{"compound": "Si", "system": "substitutional Ga next to substitutional Ga, net spin moment: 1 μB for charge -1, 0 μB for charge -2", "method": "HSE06", "remark": "the pair isn't bound at some charges; such values missed their lab check", "reorganisation energy λ for q = -1, starting at the q = -2 equilibrium geometry [eV]": 0.20, "electron–phonon coupling strength (Huang–Rhys factor) in charge state -1, from the geometry of charge state -2": 8.7, "effective phonon energy ħΩ in charge state -1, along the -1/-2 configuration coordinate [meV]": 23, "reorganisation energy λ for q = -2, starting at the q = -1 equilibrium geometry [eV]": 0.24, "electron–phonon coupling strength (Huang–Rhys factor) in charge state -2, from the geometry of charge state -1": 8.2, "effective phonon energy ħΩ in charge state -2, along the -1/-2 configuration coordinate [meV]": 29}
{"compound": "SiH2Cl2 adsorbed on Si-terminated Mo3Si(110) precovered with 17.7 Mo per nm²", "system": "lateral cell area: 1.35 nm²", "method": "optB88-vdW//rev-vdW-DF2", "remark": "the same calculation in rev-vdW-DF2 missed its lab check on clean surfaces; an adsorbed state may be short-lived; it may split as it lands; it binds differently on the clean surface", "weakening of adsorption relative to the clean surface (positive if weaker) [eV]": 0.19}
{"compound": "Ir(111), with a quarter layer of O in fcc hollows (2×2)", "system": "N atom (bonded to H, and to 3 Ir of the surface) of intact adsorbed NH, coverage 0.98 per nm²", "method": "r2SCAN ΔSCF on r2SCAN+rVV10 geometries", "remark": "not checked against measurements", "XPS chemical shift of N 1s vs. N bonded to 3 H in NH3(g) (adsorbate-free surface work function added) [eV]": -1.79, "initial-state N 1s binding energy shift (vs. N bound to 3 H in gaseous NH3, work function of the adsorbate-free surface added) [eV]": 3.72, "final-state (FS) term of the N 1s CLS (ref. N bound to 3 H in NH3 gas, adsorbate-free surface WF added) [eV]": -5.51}
{"compound": "a shorted capacitor of polar (Pca21) Hf0.5Zr0.5O2 (001) on Ti-ended TiN(111) and under Ta-ended TaN(111)", "system": "8 cation planes thick, ordered alloy, rock-salt TiN and rock-salt TaN strained to fit the film, abrupt single-domain model, polarization counted from cubic fluorite, polarized away from the top interface", "method": "PBEsol with a finer k-mesh on r2SCAN+rVV10 geometries", "remark": "the same calculation in HSE06 missed its lab check; an electrode reconstructed; the film became distorted at an interface", "electron Schottky barrier height with polarization pointing away from the interface [eV]": 0.83, "E_C − E_F at the interface that the polarisation points towards [eV]": 0.27, "p-type Schottky barrier with polarisation pointing away from the interface [eV]": 3.18, "p-type Schottky barrier with polarisation pointing towards the interface [eV]": 3.74}
{"compound": "hydroxylated rutile SnO2(110) (4.7 terminal OH nm⁻², 4.7 bridging OH nm⁻²)", "system": "reaction O-H* + Sn(OMe)4 → O-Sn(OMe)3* + MeOH (first ligand exchange), lateral cell area of 1.29 nm²", "method": "RPBE//r2SCAN+rVV10", "remark": "r2SCAN+rVV10 missed its lab check on barriers; a barrierless path may exist; a lower path may exist; other bonds change too; sensitive to the slab's thickness", "activation energy from the adsorbed state [eV]": 0.37, "relative energy of the transition state (zero = separated reactants) [eV]": 0.56, "E_a,rev (from adsorbed products) [eV]": 0.00, "maximum uphill energy along the full pathway through desorption, from any state to any later one [eV]": 0.56}
{"compound": "isolated GaN(110) slab of 10 cation planes built from the B1 (Fm-3m) phase", "system": "double-sided adsorption, 3 H2O per side per (2×2) cell of 50 Å²", "method": "r2SCAN+rVV10", "remark": "not checked against measurements; the film's outer layers changed phase", "average cation Bader charge in cation layer 1 from the surface (averaged over both surfaces) [e]": 1.72, "average cation Bader charge in cation layer 2 from the surface (averaged over both surfaces) [e]": 1.67, "average cation Bader charge in cation layer 3 from the surface (averaged over both surfaces) [e]": 1.73, "average cation Bader charge in cation layer 4 from the surface (averaged over both surfaces) [e]": 1.73, "average cation Bader charge in cation layer 5 from the surface (averaged over both surfaces) [e]": 1.73}
{"compound": "InP", "space_group": "F-43m", "system": "ordered alloy with Cd on 1 of 8 In sites, neutral In7CdP8 cell of symmetry F-43m", "method": "GGA-PBEsol", "mean lattice parameter ⟨a⟩ (host-cell basis) [Å]": 5.868}
{"compound": "a Ga vacancy near the interface of Al2O3 on Ga-terminated GaAs(001)", "system": "9.0 Å into the GaAs from interface 2, the lower cation-terminated (001) face of GaAs against Al2O3, at a site bonded to 4 As", "method": "TASK", "remark": "one site in one model; the same calculation in HSE06 missed its lab check", "thermodynamic charge transition level ε(-2/-3) referenced to the GaAs valence band maximum [eV]": 0.70}
{"compound": "gaseous GaBr3", "system": "name: gallium tribromide", "method": "G0W0@ωB97X-D3(BJ)//ωB97X-D3(BJ)", "BE of occupied level 1 (levels counted from the highest, degeneracies grouped) [eV]": 11.0}
{"compound": "SiHCl3(g) + Si(CH3)3(N(CH3)2)(g) → SiHCl2N(CH3)2(g) + SiCl(CH3)3(g)", "method": "PBE0-D3(BJ)//ωB97X-D3(BJ)", "remark": "not checked against measurements; part of the path wasn't followed, so the barrier may be higher", "enthalpy of activation at 298 K (singlet pathway, from separated reactants) [kJ mol⁻¹]": 82.1}
{"compound": "amorphous In-Ga-Zn oxide (In:Ga:Zn = 1:4:1)", "system": "In atom (bonded to 6 O; 3.57 Å from the defect) at an O vacancy holding one H (charge -1; as H on metal; the missing O was bonded to 2 Ga; nearest metals Ga at 1.9 Å, Ga at 2.3 Å, Zn at 2.6 Å, Ga at 2.9 Å and Zn at 3.0 Å)", "method": "LAK on r2SCAN geometries", "remark": "such values missed their lab check, which had only other elements; a learned potential made the glass; metals trap two of the electrons, and in HSE06 such forms are almost never as stable as charge +1; the sign means little, as η is near 1", "C_Q (e²qQ/h) of ¹¹⁵In [MHz]": 103}
{"compound": "clean (100)-oriented TiN surface", "system": "surface N atom (bonded to 5 Ti, and to W of the adsorbate; level with the adsorbate-free surface's top heavy atom) beside the adsorbed product of the step WCl5 → WCl4* + Cl*, 0.86 nm⁻² coverage", "method": "PBEsol ΔSCF on r2SCAN+rVV10 geometries", "remark": "its lab check passed, but had no case like this; may be in another magnetic state; the product may have lower forms", "E_B(N 1s) (E_F = 0, calibrated to one experimental line) [eV]": 398.22, "ΔBE(N 1s) vs. the substrate peak [eV]": 0.79}
{"compound": "ZnInGaO4", "space_group": "R3m", "system": "N-on-O substitution, ordered cell, site: O, coordination: 3 Ga + 1 Zn, charge: 0, unpaired electrons: 1, defect conc.: 1E+20 cm-3", "method": "PBEsol (partly with r2SCAN force constants) + T-matrix and Boltzmann transport", "remark": "the same calculation in r2SCAN missed its lab check; leaves out scattering by the defect's spin or reorientation; the real, disordered material conducts heat much less well", "average phonon-defect scattering rate at 1.5 THz [ns⁻¹]": 0.40, "average phonon-defect scattering rate at 3 THz [ns⁻¹]": 15}
{"compound": "AlN", "system": "Mg-on-Al substitution next to a Zr-on-Al substitution, lowest-energy configuration for each charge state", "method": "HSEsol", "remark": "not checked against measurements", "trace of the relaxation volume tensor for q = +1, E_F at the VBM [Å³]": 13.1, "ΔV_rel (q = +1, E_F = E_C) [Å³]": 19.9, "dE_f/dε_∥ ((001) biaxial strain, tension positive, charge state +1, E_F = E_VBM) [meV/%]": -282, "lowest slope of formation energy vs. tensile strain among defect orientations, uniaxial stress along [100], charge +1, Fermi level at the valence band maximum [meV/%]": -100, "strain coefficient of the formation energy (tension positive) for uniaxial loading along [100] with free lateral relaxation, most positive over orientations, charge +1, Fermi level at E_V [meV/%]": -99}
{"compound": "single In atom on free-standing monolayer 1H-WSe2 with a V_WSe3 vacancy complex (one W and three neighbouring Se, cut from the upper face)", "method": "rev-vdW-DF2 on r2SCAN+rVV10 geometries", "remark": "the same calculation in r2SCAN+rVV10 missed its lab check", "relative energy of the deepest site (zero: adatom on pristine sheet) [eV]": -1.43, "transition-state energy for passing through the sheet, relative to an adatom on the pristine sheet [eV]": -0.91}
{"compound": "PdSi", "space_group": "Pnma", "system": "free-standing 1.36 nm diameter [010] nanowire, 34 atoms per repeat, as Pd17Si17", "method": "r²SCAN", "N(E_F) [states/(eV atom)]": 0.418}
{"compound": "elementary step Si2H6(ads) + Cl(ads) → SiH3SiH2(ads) + HCl(ads) on Si-terminated NbSi2(10-12) at a precoverage of 9.1 Cl nm⁻²", "system": "lateral cell area: 1.53 nm²", "method": "r2SCAN+rVV10//rev-vdW-DF2", "remark": "the same calculation in rev-vdW-DF2 missed its lab check on clean surfaces' barriers; the surface itself rearranges; the layer rearranges into a lower form than its reference; an adsorbed state may be short-lived; it may split as it lands; the layer rearranges into a higher form than its reference, and a lower one may exist; the layer has a lower arrangement that the search missed; the barrier may be too high, as the path starts above the reactants' lowest state; the search may have missed a lower arrangement of the layer; may include a further rebuilding of the surface", "reaction barrier referenced to the separately adsorbed reactants [eV]": 2.47}
{"compound": "In-Ga-O in the amorphous phase (In:Ga at. ratio 2:1)", "system": "In atom (bonded to 5 O at 2.00 to 2.39 Å), sample 4, generated by quenching, no defect introduced", "method": "r²SCAN", "remark": "such values missed their lab check, which had only other elements; a learned potential made the glass", "C_Q (e²qQ/h) of ¹¹⁵In [MHz]": 315, "asymmetry parameter of the nuclear quadrupole interaction": 0.45}
{"compound": "Ru(0001) slab with an ordered (2×2) overlayer of O adatoms in threefold hcp positions (¼ monolayer)", "system": "N atom (bonded to 2 C and Hf, and to Ru of the surface) of intact adsorbed HfCp(NMe2)3, 0.99 nm⁻² coverage", "method": "PBEsol ΔSCF on r2SCAN+rVV10 geometries", "remark": "not checked against measurements", "core-level N 1s binding-energy shift (relative to N bonded to 2 C and Hf in gaseous HfCp(NMe2)3, a mean over 3 such atoms, after adding the adsorbate-free surface's work function) [eV]": 0.45}
{"compound": "antiferrodistortive SrTiO3", "system": "Ir-on-Ti substitution, charge 0, spin 1/2, about C1 symmetry, nucleus: Sr with 12 O at 2.65 to 2.87 Å, 3.38 Å from the atom with the most spin", "method": "r2SCAN on HSE06 geometries", "remark": "some of the distortion may be the host's own; the isotropic part lacks core polarization", "isotropic ⁸⁷Sr hyperfine coupling constant [MHz]": -0.58, "axial hyperfine constant b(⁸⁷Sr) (with A∥ = a + 2b) [MHz]": -0.15}
{"compound": "crystalline GaSb (F-43m) containing 6.25 Cd_Ga impurities per hundred Ga sites (1.1×10²¹ cm⁻³)", "system": "non-SOC calculation, ordered array of charge-neutral dopants, undoped r2SCAN+rVV10 cell parameters", "method": "r²SCAN", "remark": "not checked against measurements", "depth of the Fermi level below the VBM (pristine host, same hole density, compensating jellium) [eV]": 0.385}
{"compound": "hafnium replacing one aluminum atom in the outermost layer of the (110) surface of RuAl terminated by aluminum and ruthenium", "method": "r2SCAN+rVV10 on rescaled rev-vdW-DF2 geometries", "remark": "the same calculation in rev-vdW-DF2 missed its lab check on pure metals; the slab may have a lower magnetic state", "Hf_Al defect formation energy with chemical potentials from solid Hf and solid Al [eV]": -0.53, "seg. energy (ref. like site at depth 4.2 Å, negative favors this site) [eV]": -0.13}
{"compound": "CF2 adsorbed on Ge(110)-(1×1)-H with monolayer H termination of the top Ge atoms", "system": "molecularly adsorbed at 0.74 per nm²", "method": "rev-vdW-DF2//r2SCAN+rVV10", "remark": "not checked against measurements; at best metastable, as a reacted form is lower in r2SCAN+rVV10", "adsorption energy (negative if bound) [eV]": -0.39}
{"compound": "an extra Fe atom in organosilicate glass (SiCOH) with one methyl group to each Si", "system": "charge +1, Fermi level at mid-gap, mean over cells' lowest sites", "method": "HSE06 on r2SCAN geometries", "remark": "not checked against measurements; the glass is a bond-switching model", "solution energy relative to an isolated Fe atom [eV]": -1.09}